First-principles data

With hybrid DFT (HSE06), we obtain for a neutral germanium vacancy (4-fold site) in tetragonal ordered YPt2Ge1.5Si0.5 (P-4m2) (30 atoms per supercell) a mean density of states in a window of roughly ±0.4 eV centred on EF of 0.387 states/eV per atom.
With N12, we obtain for a neutral copper vacancy in hexagonal Au5Cu (P-62m) (36 atoms per supercell) a mean density of states in a window of roughly ±0.4 eV centred on EF of 0.319 states/eV per atom.
Calculations on nitrogen substituting for carbon in orthorhombic Ge5Si2C (Cmm2) (substitution level 1/4) with DFT-PBEsol yield a mean density of states in a window of roughly ±0.4 eV centred on EF of 0.169 states/eV per atom.
With DFT (r2SCAN), we obtain for a neutral In-on-Ga antisite in YIrInGa4 (P4/mmm) (28-atom cell) a mean density of states in a window of roughly ±0.4 eV centred on EF of 0.277 states/eV per atom.
Calculations on a neutral nickel vacancy in cubic NbNiCuAl (F-43m) (32 atoms per supercell) with hybrid DFT (HSE06) yield a mean density of states in a window of roughly ±0.4 eV centred on EF of 0.364 states/eV per atom.
With DFT (r2SCAN), we obtain for trigonal Fe2Si (diiron silicide) (P-3m1) (remark: doubtful) a mean density of states in a window of roughly ±0.4 eV centred on EF of 0.417 states/eV per atom, a spin polarization around the Fermi energy of 34.57 % and a largest atomic spin magnetic moment of 2.801 μ_B.
Calculations on tetragonal Zr2Ir3PtSi4 (P-4m2) with vdW-DF2 yield a mean density of states in a window of roughly ±0.4 eV centred on EF of 0.406 states/eV per atom.
With BLYP, we obtain for orthorhombic TiMoFe (Imma) a mean density of states in a window of roughly ±0.4 eV centred on EF of 1.202 states/eV per atom.
With hybrid DFT (HSE06), we obtain for neutral cesium on the potassium site in tetragonal ordered Cs0.5K0.5InPb (P4mm) (24 atoms per supercell) (remark: doubtful) a mean density of states in a window of roughly ±0.4 eV centred on EF of 0.164 states/eV per atom.
Calculations on Ti substituting for Nb in Ta2NbSb (P42/mmc) (1 in 8) with hybrid DFT (HSE06) yield a mean density of states in a window of roughly ±0.4 eV centred on EF of 0.461 states/eV per atom.
With hybrid DFT (HSE06), we obtain for orthorhombic Pd5Ag2Au (Cmmm) a mean density of states in a window of roughly ±0.4 eV centred on EF of 0.591 states/eV per atom, a G_Hill of 36.33 GPa, a Young's modulus (Voigt–Reuss–Hill average) of 100.5 GPa, a ΔH_mix relative to Pd5Ag3 (Cmmm) and Pd5Au3 (Cmmm) of 1.337 meV per atom, a Poisson's ratio (Voigt–Reuss–Hill average) of 0.384 and a polycrystalline longitudinal sound velocity of 3.947 km/s.
With GAM, we obtain for chromium substituting for molybdenum (site 1 of 2) in trigonal TaW3Mo2N6 (P3m1) (doped with 25% chromium) a mean density of states in a window of roughly ±0.4 eV centred on EF of 0.623 states/eV per atom, a spin polarization around the Fermi energy of 3.93 %, a net μ_spin per cell of 2.381 μ_B and a largest atomic spin magnetic moment of 2.305 μ_B.